[r2SCAN with semicore states] non-crystalline InGaZnO₄ formed by cooling at 270 kelvin per picosecond, O atom (bonded to 3 In and 1 Ga at 1.84 to 2.36 Å), defect-free, quenched sample 4 (remark: such values missed their lab check; a learned potential made the glass): quadrupole coupling C_Q of ¹⁷O = 2.59 MHz